[r²SCAN] indium(III) phosphide [F-43m], Sn substituting for In at the In core of a 90° Shockley partial, Burgers vector 1/6⟨112⟩, line along ⟨110⟩, glide plane (111), core structure: glide set, with the double-period reconstruction, one defect per 16.7 Å of line (remark: this method missed its lab check in Si; includes the potential of a charged line, which depends on the cell): binding energy to the dislocation (positive = attractive) at a Fermi level 0.54 eV above the VBM = 0.83 eV, binding energy to the dislocation (positive = attractive) at a Fermi level 1.03 eV above the VBM = 0.83 eV
[RPBE-D3//r2SCAN+rVV10] O2 on H-terminated Ge(111), all top-layer Ge dangling bonds capped by H, coverage 0.80 per nm², intact (remark: not checked against measurements; at best metastable, as a reacted form is lower in r2SCAN+rVV10): adsorption energy, defined as E(adsorbate/surface) − E(surface) − E(free adsorbate) = -0.07 eV
[r2SCAN+rVV10] amorphous HfO2 with 6.7 OH/nm², reaction O-H* + Zr(NMe2)4 → O-Zr(NMe2)3* + HNMe2 (first ligand exchange), 1.19 nm² cell (remark: this method missed its lab check on barriers; no saddle was found; one patch of a glass that a learned potential made; the barrier from the intact adsorbed state is unknown): E_a (relative to the path's starting point) = 0.00 eV, energetic span δE, max(E_j − E_i) with state j after state i, desorption included = 0.82 eV
[HSE] 3C-SiC [F-43m], N on C's site next to a vacancy of Si, in its lowest form at each charge (remark: the spin is unsure; not checked against measurements): defect level E(+1/0) − E_v, hydrostatic strain with ΔV/V₀ = -1.5% = 0.101 eV, defect level E(+1/0) − E_v, hydrostatic strain with ΔV/V₀ = +1.5% = 0.098 eV, charge transition level ε(+1/0) relative to the VBM at -2% biaxial strain in the (001) plane, most favorable defect orientation = 0.036 eV, thermodynamic transition level (+1/0) relative to the valence band maximum, uniaxial stress along [110] giving -1% strain, energetically preferred orientation = 0.035 eV, thermodynamic transition level (+1/0) relative to the valence band maximum, uniaxial stress along [110] giving +1% strain, energetically preferred orientation = 0.069 eV